First-principles data

r2SCAN+rVV10 run on wurtzite GaN doped with 33.3% In on the cation sites, (0001) film at +3% biaxial strain, one quasi-random Ga32In16N48 cell, lowest unconstrained path found for polarization reversal in 48 formula units finished: volume per cation site at the transition state = 26.56 Å³, axial ratio c/a of the saddle-point configuration = 1.569, calculated bandgap (at the transition state) = 1.0 eV
transition-state theory on rev-vdW-DF2//r2SCAN+rVV10 run on clean Si(001)-2×1 with a single C atom at the nearest non-bonded equivalent surface site, reaction SiH4(g) → SiH3* + H* (dissociative adsorption) at the two atoms of one dimer (bare Si and bare Si), 2.36 nm² cell (remark: r2SCAN+rVV10 missed its lab check on barriers) finished: log10 k_ads→TS (k in s⁻¹) at 800 °C = 10.8
optB88-vdW//rev-vdW-DF2 run on N(CH3)2 adsorbed on Al-terminated θ-CuAl2(001), 1.46 nm² cell (remark: not checked against measurements; the surface itself rearranges; may be far too high, as forms that rebuild the surface were set aside) finished: average formation energy per adsorbate at a coverage of 6.8 nm⁻², relative to gas-phase CH4, NH3 and H2 = 1.57 eV
LAK on r2SCAN geometries run on a-In-Zn-O (cation ratio In:Zn = 1:3), In atom (bonded to 4 O; to 6 O without the defect; 2.65 Å from the defect) at an O vacancy (charge +2; the missing O was bonded to 2 In and 2 Zn; nearest metals In at 2.1 Å, Zn at 2.6 Å, Zn at 2.6 Å, In at 2.7 Å and Zn at 3.2 Å) (remark: such values missed their lab check, which had only other elements; a learned potential made the glass; includes a lasting rearrangement of the glass) finished: ¹¹⁵In NQCC (C_Q) = 132 MHz
LAK on r2SCAN geometries run on amorphous InGaZnO4 of low density (4.75 g/cm³), H that isn't a hydroxyl's at an O vacancy holding one H (charge 0; with one electron trapped on metals) (remark: not checked against measurements; a learned potential made the glass; such forms are almost never the stable ones; some sites may ionize in a larger cell) finished: site-averaged isotropic hyperfine constant of ¹H (12 sites) = 28 MHz, ¹H isotropic hyperfine coupling a_iso (lowest of 12 sites) = 2 MHz, isotropic ¹H HFCC (max. of 12 sites) = 99 MHz, site-to-site variation in the isotropic ¹H hyperfine coupling (1σ, 12 sites) = 35 MHz, isotropic ¹H hyperfine coupling (mean over the 4 sites where it's bonded to 1 Ga and 1 Zn) = 11 MHz, isotropic ¹H hyperfine coupling (mean over the 4 sites where it's bonded to 1 In and 1 Ga) = 30 MHz
ωB97M-V/C-PCM//B3LYP-D4 with no outer waters and a literature proton hydration energy run on ionization of the monoanion [CrO2(O2)(OH)]⁻ to the dianion [CrO3(O2)]²⁻ and H⁺ in aqueous media, ligand, in any protonation state: peroxide (remark: the same calculation in ωB97M-V/SMD missed its lab check) finished: pKa (25 °C) = 21.7
optB88-vdW//r2SCAN+rVV10 run on a-Si3N4 slab terminated by NH2 (4.3 nm⁻²) and NH (4.3 nm⁻²), MoO2Cl2 adsorbed on a full inhibitor layer of 1,2,4-triazole (bound by triazole + NH2* → C2H2N3* + NH3; 3.4 per nm²), 1.16 nm² cell (remark: not checked against measurements; one patch of a glass that a learned potential made; the slab has a lower form) finished: molecular adsorption energy, E(surface + molecule) − E(surface) − E(molecule) = -1.29 eV
RPBE-D3//r2SCAN+rVV10 run on clean monoclinic HfO2(-111) substrate after HCHO adsorption, coverage 0.76 per nm², intact (remark: a bond of the surface opens) finished: adsorption energy (negative if bound) = -1.40 eV
DFT-HSE06 run on HfO2/SiO2 on Si0.75Ge0.25(001) strained to Si, Si atom (bonded to 1 Si at 2.33 Å and 3 Ge at 2.37 to 2.38 Å; 5.9 Å into the Si0.75Ge0.25 from the Si0.75Ge0.25/SiO2 interface at the channel's lower face) in a stack (remark: one small model of the interface; the alloy is an ordered stand-in) finished: ground-state intrinsic atomic orbital (IAO) charge on the silicon atom = 0.07 e
RPBE ΔSCF on r2SCAN+rVV10 geometries run on bare (0001)-oriented ruthenium surface, F atom (in F4W; bonded to W; one of 2 alike) of the adsorbed product of the step WF5* → WF4* + F* (earlier: WF6 dissociates at its bond to F), coverage 0.99 per nm² (remark: its lab check passed, but had no case like this; the product may have lower forms) finished: binding energy E_b of the fluorine 1s level with respect to the Fermi energy after calibration to one experimental line = 684.66 eV
DFT (LDA) run on wurtzite AlN with Mg on 4.17% of the cation sites and V on 2.08% of the cation sites, stress-free, one quasi-random Al45Mg2VN48 cell, uniform polarization reversal through the layered hexagonal structure (remark: the same calculation in r2SCAN+rVV10 missed its lab check; real films switch at far lower fields) finished: forward-switching intrinsic E_c, from the steepest gradient of the energy–polarization path = 24.7 MV/cm, backward intrinsic coercive field (maximum-slope estimate from the switching path) = 24.6 MV/cm
DFT-r2SCAN run on Hf0.5Zr0.5O2:(Lu,Ta) in the polar Pca2₁ phase, on 6.25% and 6.25% of cation sites respectively, stress-free, one quasi-random Hf14Zr14Lu2Ta2O64 cell, single domain, axis 1 the long one and 3 along the polarization as counted from fluorite (remark: not checked against measurements) finished: elastic constant C44 = 90 GPa, elastic constant C55 = 86 GPa, elastic constant C66 = 126 GPa
PBE0-D3(BJ)//ωB97X-D3(BJ) run on splitting of CBr(g) into atomic carbon and atomic bromine (remark: not checked against measurements) finished: dissociation energy at 0 K = 3.57 eV
DFT-r2SCAN run on SiO2 (space group P3121, no. 152), α-quartz structure, in shear on (0001) along [-12-10], other stresses relaxed (remark: the indices depend on the axes' setting, which may be turned 180° about c from the usual one; past the first instability in r2SCAN) finished: lowest zone-center optical phonon frequency at 14% shear strain (negative if imaginary) = 1.95 THz
r2SCAN + spin-orbit coupling run on intermetallic ZrIn3 (space group I4/mmm, no. 139), r2SCAN structure finished: average carrier speed at the Fermi level = 7.65 ×10⁵ m/s
rev-vdW-DF2 run on the reaction MoH2Cp2* → MoH2(Cp)* + (Cp)* on Mo(321) (remark: this method puts whole depositions too far uphill) finished: Δ_rE for separately adsorbed species = -1.69 eV
ωB97M-V//ωB97X-D3(BJ) run on the gas-phase dissociation TaCpCl4⁺ → TaCl4 + Cp⁺ (remark: not checked against measurements) finished: D(0 K) = 1.95 eV
r2SCAN+rVV10 run on Cu (100), bare, reaction HfCl4 → HfCl3* + Cl* at a full inhibitor layer of aniline (bound by aniline → C6H6N* + ½ H2; 3.9 per nm²), 1.01 nm² cell (remark: not checked against measurements; the inhibitors move aside, over an unknown barrier) finished: reaction energy from the separated reactants to the adsorbed products = -0.55 eV
DFT-r2SCAN run on wurtzite ZnO doped with 25% Sr on the cation sites, stress-free, one quasi-random Zn36Sr12O48 cell, single domain (remark: not checked against measurements) finished: e33 = 1.36 C/m², e31 = -0.73 C/m², e15 = -0.56 C/m², e31,f = -1.53 C/m²
optB88-vdW//rev-vdW-DF2 run on reaction Ni(iPr-dad)2* → Ni(CH3CH(CH3)NCHCHNC(CH3)CH3)(iPr-dad)* + H* on Ni/Si-terminated NiSi(111) precovered with 13.0 Si per nm², 1.54 nm² cell, iPr-dad: 1,4-diisopropyl-1,4-diazabutadiene (remark: the same calculation in rev-vdW-DF2 missed its lab check on clean surfaces' barriers; the search may have missed a lower arrangement of the layer) finished: forward activation barrier from the adsorbed reactant = 0.61 eV, E_TS relative to the gas-phase reactant = -0.88 eV
DD-RSH-CAM run on α-Al2O3 (space group R-3c), Au on Al's site (remark: this charge state isn't settled) finished: shortest Au–O separation, defect charge +2 = 1.95 Å, displacement of Au from the lattice site in charge state +2 = 0.10 Å, shortest Au–O separation, defect charge +1 = 1.96 Å, displacement of Au from the lattice site in charge state +1 = 0.04 Å, shortest Au–O separation, defect charge 0 = 2.05 Å, displacement of Au from the lattice site in charge state 0 = 0.05 Å
binary-encounter-Bethe (BEB) theory on Hartree-Fock orbitals with an ωB97M-V threshold run on gaseous InHCl2, name: dichlorohydridoindium (remark: not checked against measurements) finished: maximum total electron ionization cross section σ_max = 10.2 Å², energy of the electron-impact ionisation cross-section maximum = 72 eV
PBE0-D3(BJ)//ωB97X-D3(BJ) run on gas-phase dissociative electron attachment e⁻ + TiCl2(NMe2)2 → TiCl2(NMe2)⁻ + NMe2 (remark: not checked against measurements) finished: 0 K thermochemical threshold energy = 1.88 eV
r2SCAN + dilute-defect thermodynamics run on intermetallic Al8Mo3 (space group C2/m, no. 12), 0.2 at.% excess Mo, cell with β = 101° (remark: this method missed its lab check on diffusion in compounds; a lower path may exist; uses lower magnetic states in which it wasn't relaxed) finished: c-axis effective activation energy for diffusion mediated by Mo vacancies at 300 °C, E_f + E_m = 7.79 eV, effective activation energy for diffusion along c via the Al antisite-vacancy pair at 300 °C (formation + migration) = 12.61 eV, effective diffusion activation energy parallel to c at 300 °C, divacancy mechanism, including formation and migration terms = 7.77 eV
CCSD(T)//PBE0-D3(BJ) run on gas-phase reaction WHBr5 → WBr4 + HBr (remark: not checked against measurements) finished: reaction enthalpy ΔH_r at T = 298 K = -18.8 kJ/mol
r2SCAN+rVV10 run on OH-terminated amorphous Ta2O5 (4.7 OH nm⁻²), reaction [C6H6N]* + MoCl5 → Cl* + [C6H6N]MoCl4 at a full inhibitor layer of aniline (bound by aniline + OH* → C6H6N* + H2O; 3.9 per nm²), less one molecule per cell,, 1.27 nm² cell (remark: an unconfirmed saddle; one patch of a glass that a learned potential made; the slab has a lower form) finished: Bader atomic charge of the Ta atom taking part in the reaction, at the transition state = 2.94 e, Bader atomic charge of the N atom taking part in the reaction, at the transition state = -1.33 e, Bader atomic charge of the Mo atom taking part in the reaction, at the transition state = 1.90 e, Bader atomic charge of the Cl atom taking part in the reaction, at the transition state = -0.61 e
PBE0-D3(BJ) on r2SCAN+rVV10 geometries run on borosilicate glass with four B to 15 Si (modelled as Si30B8O72), reaction B-O + HF → B-F + H-O of one molecule with one B-O bond, at one 1.36 Å bond picked as typical, with the attacked B bonded to 3 O, and the leaving O to 1 B and 1 Si at an angle of 145° to the bond (remark: the glass is a bond-switching model; the attacked bond doesn't fully break) finished: calculated zone-centre energy gap of the cell at the reaction's saddle point = 8.21 eV, calculated band gap E_g of the simulation cell (Γ point, product) = 8.08 eV
optB88-vdW//rev-vdW-DF2 run on layer of Cl adatoms on the (111) surface of Rh, 1.01 nm² cell finished: mean formation energy per adsorbate at 1.0 per nm², against Cl2(g) = -2.15 eV, mean formation energy per adsorbate at 3.0 per nm², against Cl2(g) = -2.15 eV, mean formation energy per adsorbate at 4.0 per nm², against Cl2(g) = -2.14 eV, mean formation energy per adsorbate at 6.0 per nm², against Cl2(g) = -2.04 eV, mean formation energy per adsorbate at 7.0 per nm², against Cl2(g) = -1.98 eV, mean formation energy per adsorbate at 7.9 per nm², against Cl2(g) = -1.88 eV
ωB97X-D3(BJ) run on gaseous GeMe3(NEtMe)⁺, doublet, cation of: (ethylmethylamino)trimethylgermane finished: Ge–C distance (center to ligand) = 1.928 Å, Ge–N distance = 1.981 Å, minimum C-Ge-C angle = 115 degrees, largest C–Ge–C bond angle = 116 degrees, min ∠C-Ge-N = 102 degrees, θ_max(C–Ge–N) = 105 degrees
r2SCAN+rVV10//rev-vdW-DF2 run on adsorbed CHC on the silicon-terminated (210) surface of TiSi (indexed with b < c < a) (remark: the same calculation in rev-vdW-DF2 missed its lab check) finished: ΔE_form (ref. CH4(g) and H2(g)) = 3.11 eV
ωB97M-V//ωB97X-D3(BJ) run on F⁻ formation from gas-phase RhHF2⁻ by neutral loss of RhHF (remark: not checked against measurements) finished: D(0 K) = 3.50 eV
DFT-PBEsol run on HfO2:(In,Nb) in the polar Pca2₁ phase, on 6.25% and 6.25% of cation sites respectively, stress-free, one quasi-random Hf28In2Nb2O64 cell finished: orientationally averaged static dielectric constant, clamped cell = 23.3, clamped static relative permittivity along a (long axis) = 20.7, ε_22(0), electronic plus ionic, at fixed strain = 25.7, ε_c at fixed strain (static, polar axis) = 23.3